| crystal | space group | case | theory | total magnetic moment per atom [Bohr magnetons per atom] | expt. |
|---|---|---|---|---|---|
| LaCoNiP2 | I-4m2 | under biaxial strain of -1% in the (001) plane | DFT-PBEsol | 0.21 | - |
| Fe3Si | Fm-3m | -3.6% uniaxial strain along [110] | DFT-PBEsol | 1.15 | unstrained Fe3Si (DO3, Fm-3m): saturation moment per atom = 1.2 μB (extrapolated to 0 K) |
| AgCuMnSiTe4 | I-4 | - | HSEsol | 0.62 | - |
| RbCrF6 | R-3 | under biaxial strain of -2.4% in the (0001) plane | DFT-r2SCAN | 0.12 | - |